DFT results

We ran r2SCAN + SOC on electron carriers in AlNaSe2 [I4/mcm] and found that its Seebeck coefficient S at T = 900 K and doping concentration 1e+18 cm⁻³ is -446 μV/K, its Seebeck coefficient S at T = 900 K and doping concentration 1e+19 cm⁻³ is -254 μV/K and its Seebeck coefficient S at T = 900 K and doping concentration 1e+20 cm⁻³ is -108 μV/K.